With MACE-MPA-0 (machine-learned potential), we obtain for cubic manganese monotelluride (MnTe) [F-43m, #216] (+1.5% biaxial strain parallel to (111)) a strain energy Es of 2.913 meV/atom and a mean in-plane stress σ∥ (positive = tensile) of 0.950 GPa.